Nitrogen interstitial at an ⟨a⟩ edge dislocation with {10-10} glide plane in hexagonal Ti in #194 (Burgers vector b = 1/3⟨11-20⟩, dislocation line ∥ [0001], glide plane (1-100), defect spacing along the line 9.2 Å) was studied in DFT (PBEsol), where its distance between N and its closest neighboring atom at the core equals 2.04 angstrom, its Löwdin charge on N at the dislocation core equals -0.78 e, its lowest-energy site to core center distance equals 6.8 angstrom and its Voronoi excess volume of its most favourable core site before segregation equals 4.0 %.
Within r2SCAN meta-GGA, N_i at the C-terminated core of the 90° Shockley partial of a basal-plane dislocation in hexagonal SiC in #186 (4H polytype, Burgers vector 1/3⟨1-100⟩, line along ⟨11-20⟩, glide plane (0001), core structure: glide set, with the double-period reconstruction, one defect per 12.3 Å of line) is found to have a N nearest-neighbour distance at the dislocation core (q = 0) of 1.43 angstrom, a Löwdin Q(N), core site, charge state 0 of -0.72 e, a m_Hirshfeld(N) at the dislocation core, q = 0 of 0.07 Bohr magnetons, a distance from the dislocation core center to the most stable site, q = 0 of 0.4 angstrom and an excess Voronoi volume of its most stable site in the clean dislocation core, for charge state 0 of -0.8 %.